DFT results

Formula, Case, Method, Remark, Result
a-In-Zn-O (cation ratio In:Zn = 1:2), "In atom (bonded to 5 O at 2.09 to 2.22 Å) (the higher in coupling of 2 such), sample 7, generated by quenching, no defect introduced", HSE06 on r²SCAN geometries, "such values missed their lab check, which had only other elements; a learned potential made the glass", ¹¹⁵In quadrupolar coupling constant C_Q 212 MHz
amorphous InGaZnO4 (a-InGaZnO4), "In atom (bonded to 6 O; to 5 O without the defect; 3.81 Å from the defect) at an O vacancy holding one H (charge -1; as H on metal; the missing O was bonded to 1 In, 1 Ga and 1 Zn; nearest metals Zn at 1.7 Å, In at 1.9 Å, Ga at 2.3 Å, Ga at 2.6 Å and Ga at 3.1 Å)", HSE06 on r²SCAN geometries, "such values missed their lab check, which had only other elements; a learned potential made the glass; it may ionize in a larger cell; metals trap two of the electrons, and in HSE06 such forms are almost never as stable as charge +1", ¹¹⁵In quadrupolar coupling constant C_Q 216 MHz
amorphous In-Ga-Zn oxide (In:Ga:Zn = 2:3:1), "In atom (bonded to 6 O; 3.92 Å from the defect) at interstitial H (charge +1; as a hydroxyl; nearest metals Ga at 2.4 Å, Ga at 2.6 Å, In at 2.7 Å, Ga at 2.8 Å and Ga at 3.0 Å)", r²SCAN, "such values missed their lab check, which had only other elements; a learned potential made the glass", ¹¹⁵In quadrupolar coupling constant C_Q -190 MHz; EFG asymmetry parameter η 0.66
a-In-Zn-O (cation ratio In:Zn = 5:1), "In atom (bonded to 5 O; to 6 O without the defect; 2.50 Å from the defect) at an O vacancy with one H 4.1 Å away (charge +1; as H on metal; the missing O was bonded to 4 In; the metals nearest to the vacant site are In at 2.2 Å, In at 2.3 Å, In at 2.5 Å, In at 2.7 Å and Zn at 2.9 Å)", HSE06 on r²SCAN geometries, "such values missed their lab check, which had only other elements; a learned potential made the glass; the sign means little, as η is near 1", ¹¹⁵In quadrupolar coupling constant C_Q -249 MHz
a-In-Ga-O (cation ratio In:Ga = 2:1), "In atom (bonded to 4 O at 2.05 to 2.08 Å), sample 6, generated by quenching, no defect introduced", r²SCAN, "such values missed their lab check, which had only other elements; a learned potential made the glass", ¹¹⁵In quadrupolar coupling constant C_Q 155 MHz; EFG asymmetry parameter η 0.81
amorphous In-Ga-Zn oxide (In:Ga:Zn = 2:1:3), "In atom (bonded to 6 O; 3.58 Å from the defect) at an O vacancy (charge 0; the missing O was bonded to 3 In and 1 Zn; nearest metals In at 1.7 Å, Zn at 1.9 Å, In at 2.5 Å, In at 2.6 Å and In at 3.2 Å)", HSE06 on r²SCAN geometries, "such values missed their lab check, which had only other elements; a learned potential made the glass; includes a lasting rearrangement of the glass", ¹¹⁵In quadrupolar coupling constant C_Q -155 MHz
amorphous In2O3, "In atom (bonded to 5 O; 3.40 Å from the defect) at interstitial H (charge -1; as a hydroxyl; nearest metals In at 2.5 Å, In at 2.6 Å, In at 2.8 Å, In at 2.8 Å and In at 3.0 Å)", LAK on r²SCAN geometries, "such values missed their lab check, which had only other elements; a learned potential made the glass; it may ionize in a larger cell; metals trap two of the electrons, and in HSE06 such forms are almost never as stable as charge +1; includes a lasting rearrangement of the glass", ¹¹⁵In quadrupolar coupling constant C_Q 144 MHz
a-In-Zn-O (cation ratio In:Zn = 1:3), "In atom (with a share of the trapped electrons; neighbours O at 2.12, 2.17, 2.27 and 2.31 Å; nearest metal Zn at 2.85 Å; 1.68 Å from the defect) at an O vacancy (charge 0; the missing O was bonded to 1 In and 3 Zn; nearest metals In at 1.7 Å, Zn at 1.8 Å, Zn at 2.1 Å, Zn at 2.5 Å and In at 3.3 Å)", HSE06 on r²SCAN geometries, "such values missed their lab check, which had only other elements; a learned potential made the glass; it may ionize in a larger cell; the sign means little, as η is near 1", ¹¹⁵In quadrupolar coupling constant C_Q -247 MHz; EFG asymmetry parameter η 0.90